## amorphous SiO$_2$ with 4.1 OH/nm², tricarbonyl(trimethylenemethane)ruthenium adsorbed on a full inhibitor layer of butylphosphonic acid (bound by BuPO3H2 + OH* → PC4H10O3* + H2O; 3.4 per nm²), less one molecule per cell,, 1.45 nm² cell
transition-state theory on ωB97M-V//r2SCAN+rVV10 results
remark: not checked against measurements; one patch of a glass that a learned potential made; the slab has a lower form; with estimated vibrations
Arrhenius desorption activation energy of the intact molecule at 250 °C: 0.70 eV
log10 of the rate coefficient for molecular desorption in s⁻¹ at 150 °C: 9.2
log10 of the rate coefficient for molecular desorption in s⁻¹ at 250 °C: 10.8
log10 of the rate coefficient for molecular desorption in s⁻¹ at 350 °C: 11.9